Computed values

ordered Al$_{0.5}$Ga$_{0.5}$N (space group #156), under an applied pressure of 3 GPa
functional: GGA-PBE
calculated E$_g$: 2.8 eV

LiBeAs (space group #129), (110) in-plane biaxial strain of +2.25%, no out-of-plane cell relaxation
functional: GGA-PBE
remark: without LO-TO splitting
highest Γ-point phonon frequency: 538 cm^-1

Ti$_3$Nb$_3$Al$_2$C$_4$ (space group #164), (0001) in-plane biaxial strain of +2%, no out-of-plane cell relaxation
functional: rSCAN
near-Fermi-level density of states (DOS, window half-width ≈ 0.4 eV): 0.321 states/eV per atom
elastic strain energy: 14.69 meV/atom
mean in-plane stress σ$_∥$ (positive = tensile): 8.794 GPa

B$_3$Sb$_2$As (space group #44), +1.5% isotropic strain within the (001) plane
functional: GGA-PBEsol
remark: without LO-TO splitting
highest Γ-point phonon frequency: 651 cm^-1

TaNbAsP (space group #25), +1.6% strain applied along the [010] axis
functional: PET-OMAD-S (machine-learned potential)
average volume per atom: 16 Å3/atom

Na$_2$PtI$_6$ (space group #225)
functional: r²SCAN
remark: doubtful
hole effective mass (harmonic mean over directions): 0.785 m₀

AgBiSeTe (space group #160)
functional: revPBE+D3(BJ)
remark: doubtful: the k-points may have missed a band edge, or a crossing of bands
electron effective mass m*: 0.34 m₀

Fe$_7$Co$_5$Ni$_2$ (space group #65), +4.5% shear deformation between [100] and [001]
functional: GGA-PBE
mean nearest-neighbour distance: 2.414 Å
shortest Ni nearest-neighbour distance: 2.415 Å
maximum first-shell Ni–neighbour separation r$_{max}$: 2.520 Å